According to r2SCAN+rVV10, W(NtBu)2(NMe2)2 adsorbed on bare cubic TaN(100), distorted (molecularly adsorbed at 0.65 per nm²) (remark: the thin slab distorts; the surface is metastable, as it has a lower form; at best metastable, as a reacted form is lower in r2SCAN+rVV10; a bond of the surface opens) has a closest bonding distance of adsorbate N to surface Ta of 2.15 Å, a closest bonding distance of adsorbate W to surface N of 1.94 Å, a maximum adsorption-induced W–N bond length change of 0.264 Å and a maximum adsorption-induced C–N bond length change of 0.050 Å. At the PBEsol on r2SCAN+rVV10 geometries level, TiO2:Al,Ta (rutile, 1 Al_Ti + 1 Ta_Ti in 8 f.u.) (most stable configuration found, (001)-oriented film, 0% in-plane biaxial strain, Cm symmetry, axes of the ideal rutile cell, a ≤ b) (remark: not checked against measurements) shows an avg. Ti Born effective charge (BEC, aa component) of 5.95 e, an average Born effective charge of Ti along the b axis of 5.95 e, a mean cc component of the Born effective charge tensor of Ti of 6.94 e, an avg. Al Born effective charge (BEC, aa component) of 3.60 e, an average Born effective charge of Al along the b axis of 3.60 e and a mean cc component of the Born effective charge tensor of Al of 4.21 e. At the rev-vdW-DF2 level, the reaction cyclo[CH(SiH)CHCHCHCH]* → (Cp)* + SiH* on Si-terminated NbSi2(10-12) (remark: not checked against measurements) shows a reaction energy relative to isolated adsorbed species, without coadsorbate interactions of -0.12 eV. According to LC-ωPBE-D3(BJ)/SMD//B3LYP-D4, Ge-H bond cleavage in Ge(SiH3)2(OH)-H (SiGe cluster model) by aqueous OH⁻ (3 further explicit waters, etchant at 1 mol/L, a second alternative to the lowest path found, direct path with no adduct) (remark: this method missed its lab check; ωB97M-V's barriers for Ge and SiGe are far above those from measured etch rates) has an overall free-energy barrier ΔG‡ (25 °C, largest climb from the reactants or any earlier minimum) of 113.7 kJ/mol. According to LAK on r2SCAN geometries, an O atom (bonded to 1 In, 2 Ga and 1 Zn at 1.89 to 2.46 Å) in amorphous oxide with a metal composition of In:Ga:Zn = 2:1:2 (melt-quench model no. 4, without defects) (remark: such values missed their lab check; a learned potential made the glass) has a ¹⁷O quadrupole coupling C_Q (eQV_zz/h) of 3.53 MHz. According to transition-state theory on HSE06-D3(BJ)//r2SCAN+rVV10, tricarbonyl(trimethylenemethane)ruthenium adsorbed on a full inhibitor layer of butylphosphonic acid (bound by BuPO3H2 + OH* → PC4H10O3* + H2O; 5.4 per nm²), less one molecule per cell, on amorphous Al2O3 with 7.2 OH per nm² (1.11 nm² cell) (remark: not checked against measurements; one patch of a glass that a learned potential made; the reference layer relaxed to a lower form; the slab has a lower form; with estimated vibrations) has a log10 of the rate constant for non-dissociative desorption in s⁻¹ at 150 °C of 12.0. At the optB88-vdW//rev-vdW-DF2 level, adsorbed CH2CHCH2 on the (321) surface of molybdenum (slab area 1.11 × 10⁻¹⁴ cm² per cell) shows an adsorbate formation energy averaged over the layer, 6.3 nm⁻², with chemical potentials set by CH4(g) and H2(g) of 2.36 eV and an adsorbate formation energy averaged over the layer, 7.2 nm⁻², with chemical potentials set by CH4(g) and H2(g) of 2.54 eV. At the LDA level, perovskite SrTiO3 ((001) film at -2% biaxial strain, space group I4cm, pseudocubic axes a ≤ b) (remark: not checked against measurements; the cell is polar, so this may be a frozen ferroelectric's response; omits the quantum motion that keeps real SrTiO3 non-polar) shows an ionic polarisation using formal charges of 11.5 μC/cm². At the transition-state theory on rev-vdW-DF2//r2SCAN+rVV10 level, the reaction Ru(cymene)(chd) → Ru(cymene)* + chd (Ru(cymene)(chd) = (1,3-cyclohexadiene)(p-cymene)ruthenium) on AlN(0001), with NH2 on three in four of the top Al atoms and NH3 on the rest (1.00 nm² cell, gas at 10 Pa) (remark: this method missed its lab check on sticking probabilities; a lower path may exist; an upper limit; crowded by its periodic images; from a constrained structure, not a true saddle; the polar slab has an unscreened field; with estimated vibrations) shows a log10(r_net / s⁻¹) per site at 150 °C, competing reactions neglected of -26.3, a log10(r_net / s⁻¹) per site at 250 °C, competing reactions neglected of -21.6, a log10(r_net / s⁻¹) per site at 350 °C, competing reactions neglected of -18.5 and a log10(r_net / s⁻¹) per site at 450 °C, competing reactions neglected of -16.2. At the r2SCAN + harmonic transition-state theory level, trivalent Si center back-bonded to two Si atoms and one O atom near the Si(001)/SiO2 interface (1.2 Å into the Si from interface 1, total charge +1, reaction: Si-H → bare Si + H in a nearby bond) (remark: one path at one site in one model; only H's modes are counted; no tunnelling; the same calculation in HSE06 missed its lab check) shows a kH/kD for the reverse reaction at 125 °C of 1.8 and a kH/kD for the reverse reaction at 400 °C of 1.6. At the scalar-relativistic MP2 level, the He–Ta pair (neutral atoms, isolated) (energies in the center-of-mass system, collision at zero impact parameter, lowest state found) (remark: not checked against measurements) shows a r_min at 300 eV of 0.4686 Å, a r_min at 1000 eV of 0.2959 Å and a r_min at 3000 eV of 0.1822 Å. At the PBEsol level, the Σ15 (5-12)[11-2] symmetric tilt grain boundary in fcc Rh (remark: the same calculation in r2SCAN missed its lab check) shows a grain boundary formation energy of 1.694 J/m2.